DFT results

one manganese atom on a free-standing, defect-free graphene sheet (at its final position after adsorption) was studied in r2SCAN+rVV10 (remark: the spin state depends on the k-mesh), where its Hirshfeld moment of Mn equals 5.47 μB and its net spin moment equals 5 μB.
Y/Ta co-doped tetragonal HfO₂ (P42/nmc) with 3.12% Y and 3.12% Ta on the cation sites (no applied stress, one SQS realization with cell contents Hf₃₀YTaO₆₄) was studied in r2SCAN (remark: the same calculation in r2SCAN+rVV10 missed its lab check; the tetragonal cell has distorted in this method), where its energy relative to the polar Pca21 phase equals 71.4 meV per formula unit.
Within ωB97M-V, the gas-phase reaction TaI5 + NH3 → TaI4(NH2) + HI (remark: not checked against measurements; the barrier from the reactants' complex may be much higher) is found to have an activation enthalpy at 298 K (one step, from separated reactants) of 27.6 kJ/mol, a Gibbs energy of activation at 298 K and 1 bar (one step, from separated reactants) of 73 kJ/mol, a Gibbs energy of activation at 500 K and 1 bar (one step, from separated reactants) of 105 kJ/mol, a Gibbs energy of activation at 700 K and 1 bar (one step, from separated reactants) of 136 kJ/mol and an activation entropy at 298 K and 1 bar (one step, from separated reactants) of -152 J/(mol K).
Within RPBE-D3//r2SCAN+rVV10, TiF4 adsorbed on bare anatase TiO2(101) (coverage 0.86 per nm², intact) (remark: not checked against measurements) is found to have an adsorption energy (negative if bound) of -0.79 eV.
gaseous SiF2(NiPr2) (name: (diisopropylamido)difluorosilicon) was studied in r2SCAN-D4//ωB97X-D3(BJ) (remark: not checked against measurements), where its vertical ionization energy equals 7.69 eV, its adiabatic ionization energy equals 6.79 eV, its vertical electron affinity equals 0.61 eV, its adiabatic electron affinity equals 1.53 eV and its anion vertical detachment energy equals 2.34 eV.
the gas-phase dissociative ionization e⁻ + Ir(C5Me5)(cod) → Ir(C5Me5)⁺ + cod + 2 e⁻ (cod: 1,5-cyclooctadiene) was studied in ωB97M-V//ωB97X-D3(BJ) (remark: not checked against measurements), where its thermochemical threshold energy at 0 K equals 10.86 eV.
Within harmonic transition-state theory on RPBE//rev-vdW-DF2, H₂O₂(a) → 2 OH(a) over Cu(111) is found to have a log10 of the forward rate constant in s⁻¹ (200 °C) of 10.6, a log10 of the forward rate constant in s⁻¹ (300 °C) of 10.9, a log10 of the forward rate constant in s⁻¹ (400 °C) of 11.2, a log10 of the backward rate constant in s⁻¹ (300 °C, per site at unit coverages) of -11.2 and a log10 of the reaction probability per collision from the gas (300 °C) of -5.0.
an isolated pair of neutral Ni and Cd atoms (lowest electronic state found, head-on collision, by centre-of-mass energy) was studied in scalar-relativistic r2SCAN (remark: not checked against measurements), where its distance of closest approach (at 1 eV) equals 1.970 Å, its distance of closest approach (at 3 eV) equals 1.826 Å, its distance of closest approach (at 10 eV) equals 1.590 Å, its distance of closest approach (at 30 eV) equals 1.354 Å, its distance of closest approach (at 100 eV) equals 1.087 Å and its distance of closest approach (at 300 eV) equals 0.842 Å.